Simulation summary

crystal; system; method; remark; log₁₀ of the net reaction rate per surface site (s⁻¹) at 150 °C, side reactions ignored; log₁₀ of the net reaction rate per surface site (s⁻¹) at 250 °C, side reactions ignored; log₁₀ of the net reaction rate per surface site (s⁻¹) at 350 °C, side reactions ignored
bare Cu(111); "reaction HfCp(NMe2)3 → Hf(C5H5)(NMe2)2* + NMe2* (HfCp(NMe2)3 = (cyclopentadienyl)tris(dimethylamido)hafnium) at a full inhibitor layer of pivalic acid (bound by tBuCOOH → C5H9O2* + ½ H2; 3.4 per nm²), 1.48 nm² cell, gas at 10 Pa"; transition-state theory on optB88-vdW//r²SCAN+rVV10; "not checked against measurements; a structure isn't fully relaxed; from a constrained structure, not a true saddle; the final products' energy is unknown; the inhibitors move aside, over an unknown barrier; with estimated vibrations"; -40.1; -33.5; -29.0
a-SiO2 with a surface OH coverage of 4.1 per nm²; "reaction [C2F3O2]* + Mo(CO)6 → [C2F3O2]Mo(CO)5* + CO at a full inhibitor layer of CF3COOH (bound by CF3COOH + OH* → C2O2F3* + H2O; 3.4 per nm²), 1.45 nm² surface unit cell, gas-phase pressure of 10 Pa"; transition-state theory on optB88-vdW//r²SCAN+rVV10; "not checked against measurements; an unconfirmed saddle; one patch of a glass that a learned potential made; the slab has a lower form; with estimated vibrations"; -8.1; -6.5; -5.4